First-principles data

| compound | case | method | highest stable charge state [e] | minimum stable charge state [e] |
|---|---|---|---|---|
| argutite (germanium oxide) | Ge-site Pt (Pt_Ge) | DFT-HSE06 | 1 | 0.00 |